Calculated properties

DD-RSH-CAM predicts that a vanadium-for-Zr substitution in orthorhombic ZrO₂ (zirconium dioxide) (space group Pca2₁) (remark: this method missed its lab check on levels) has a zero phonon line (electron capture at charge 0) of 3.76 eV, a relaxation energy (electron capture at charge 0) of 1.76 eV, a mean phonon energy (electron capture at charge 0) of 76 meV, a lower bound on the Huang Rhys factor (electron capture at charge 0) of 23.2, a classical barrier to nonradiative capture (electron capture at charge 0) of 0.57 eV and an emission peak if radiative (electron capture at charge 0) of 2.00 eV. HSE06 predicts that Bi on In's site in bixbyite In2O3 (space group Ia-3) (on the 24d site with 6 O neighbours at a mean 2.19 Å) (remark: a charge may not be stable) has a zero phonon line (hole capture at charge +1) of 1.66 eV, a relaxation energy (hole capture at charge +1) of 0.97 eV, a mean phonon energy (hole capture at charge +1) of 61 meV, a lower bound on the Huang Rhys factor (hole capture at charge +1) of 15.8, a classical barrier to nonradiative capture (hole capture at charge +1) of 0.12 eV and an emission peak if radiative (hole capture at charge +1) of 0.69 eV. HSE06 gives a Cl-for-S substitution (Cl_S) in rhombohedral molybdenum disulphide (on the 3a site with 3 Mo neighbours at a mean 2.40 Å) (remark: this method missed its lab check on levels) a zero phonon line (hole capture at charge 0) of 0.85 eV. DD-RSH-CAM predicts that a Pt-for-Mg substitution (Pt_Mg) in rock-salt magnesium oxide has a zero phonon line (hole capture at charge 0) of 4.36 eV, a relaxation energy (hole capture at charge 0) of 1.78 eV, a mean phonon energy (hole capture at charge 0) of 68 meV, a lower bound on the Huang Rhys factor (hole capture at charge 0) of 26.1, a classical barrier to nonradiative capture (hole capture at charge 0) of 0.93 eV and an emission peak if radiative (hole capture at charge 0) of 2.57 eV.